Computed values

Crystal	Space group	Case	Theory	Remark	Result
Ba3Al2N4	Pnna	-	HSE06	-	theoretical Eg 2.59 eV
FePd2	I4/mmm, tetragonal	-	r²SCAN	-	highest magnetic moment on any atom 3.35 μB; net magnetization 1.07 T; absolute value of the spin polarization at EF 59 %; E(lowest non-FM order) − E(FM) 24 meV per magnetic atom
B6Mo5	Cmmm, orthorhombic	-	r²SCAN	-	shear elastic modulus 204 GPa; Young's modulus E 505 GPa
AlMn6Si	C2/m, monoclinic	-	r²SCAN	the magnetic order is undecided	total magnetic moment per atom 0.00 μ_B/atom
Sb4SnTe7	P-3m1, trigonal	-	r²SCAN+rVV10	-	mean atomic volume 32.6 Å^3/atom
CdNaS3Sb	C2/c, monoclinic	neutral missing sulfur atom, S-rich	r²SCAN+rVV10	-	E_form 2.04 eV
MnP-type PdGe	Pnma	(001) surface	PBEsol	-	specific surface energy 1.29 J m⁻²
GePt7	Fm-3m, cubic	(331) slab	r²SCAN	-	specific surface energy 1.58 J m⁻²